YLuV2O8 in I-4m2 was studied in r2SCAN+D3(BJ)-ATM, where its hole effective mass (harmonic mean over directions) equals 4.997 m_e.
Within AM05, Y4ScAlN6 in C2/m (remark: doubtful: the gap is so narrow that the bands may be inverted) is found to have a hole effective mass (harmonic mean over directions) of 0.391 m_e.
CsHSe3 in P21 was studied in r²SCAN (remark: doubtful), where its hole effective mass (harmonic mean over directions) equals 2.562 m_e.
MgZn2SSe2 in Cmc21 was studied in PBEsol, where its hole effective mass (harmonic mean over directions) equals 0.394 m_e, its G_VRH equals 23.36 GPa, its aggregate Young's modulus Y (VRH) equals 62.28 GPa, its Γ-point frequency of the computational cell's topmost phonon branch equals 336.7 cm-1, its Hill-averaged Poisson ratio equals 0.333 and its polycrystalline longitudinal sound velocity equals 4.685 km/s.
Ga2TaNbO8 in P2 was studied in HSE06 (remark: doubtful), where its hole effective mass (harmonic mean over directions) equals 1.461 m_e.
NaLiAu2Pb2Te4 in P2 was studied in N12, where its hole effective mass (harmonic mean over directions) equals 0.556 m_e.
Within MS-PBEl, BaCaMo2O8 in I-4 is found to have a hole effective mass (harmonic mean over directions) of 2.834 m_e and an alloy formation enthalpy from the I41/a parent compounds CaMoO4 and BaMoO4 of 29.00 meV/atom.
Within r2SCAN+rVV10, SnGeTi2O6 in Pm is found to have a hole effective mass (harmonic mean over directions) of 1.763 m_e and a Γ-point frequency of the computational cell's topmost phonon branch of 809.9 cm-1.
BeZnS2 in Pmn21 was studied in r²SCAN (remark: doubtful), where its hole effective mass (harmonic mean over directions) equals 0.733 m_e.
Within vdW-DF2, NiPtO3 in R-3 (remark: doubtful) is found to have a hole effective mass (harmonic mean over directions) of 2.919 m_e.
Within PBEsol, Be4SO7 in F-43m (remark: doubtful) is found to have a hole effective mass (harmonic mean over directions) of 1.395 m_e.
Ga4P2AsSb in I-4 was studied in r²SCAN, where its hole effective mass (harmonic mean over directions) equals 0.201 m_e, its G_VRH equals 48.40 GPa, its aggregate Young's modulus Y (VRH) equals 118.8 GPa, its second-order elastic constant C11 equals 118.6 GPa and its second-order elastic constant C12 equals 48.76 GPa.
Within PBEsol, MgZn5CdS7 in Cm is found to have a hole effective mass (harmonic mean over directions) of 0.449 m_e, a G_VRH of 28.36 GPa, an aggregate Young's modulus Y (VRH) of 75.22 GPa, a Hill-averaged Poisson ratio of 0.326 and a polycrystalline longitudinal sound velocity of 5.237 km/s.
AsSbSeTe2 in C2/m was studied in r2SCAN+D3(BJ) (remark: doubtful), where its hole effective mass (harmonic mean over directions) equals 0.282 m_e.
Li2GeSe3 in Cc was studied in r²SCAN, where its hole effective mass (harmonic mean over directions) equals 0.619 m_e.
Within TASK, Mg2PbSnS4 in P2/m is found to have a hole effective mass (harmonic mean over directions) of 0.355 m_e.